Calculated properties

crystal & space group & theory & remark & mean Fermi velocity [10⁵ m/s] \\
\hline
HfN & P6$_{3}$/mmc & PBEsol & doubtful & 5.315 \\
Ag$_{3}$Al & P-6m2 & AM05 & doubtful & 11.46 \\
Mg$_{2}$InN & R-3m & TM & doubtful & 5.410 \\
InSn$_{2}$ & I4/mmm & LDA+SOC & doubtful & 10.22 \\
Ca$_{2}$NiCu & R3m & r²SCAN & doubtful & 4.137 \\
MgInSnBi & P4mm & LDA & doubtful & 8.421 \\
CaPb & P4/mmm & HSE06 & doubtful & 11.29 \\
LuLaO$_{2}$ & R-3m & r²SCAN & doubtful & 4.704 \\